hexagonal NbB2, strained +1.5% in shear between [11-20] and [0001]
functional: DFT-HSE06
calculated band gap: 0.00 eV
experimental value: unstrained NbB2 (AlB2 type, P6/mmm): band gap = 0 eV (a metal, no gap)

Hg3Zn3Se5Te (P3m1)
functional: DFT-PBEsol
shear modulus (Hill average): 17.91 GPa
Young's modulus (Hill average): 48.35 GPa
elastic constant C11: 75.12 GPa
elastic constant C12: 43.07 GPa
elastic constant C13: 36.97 GPa
elastic constant C33: 100.1 GPa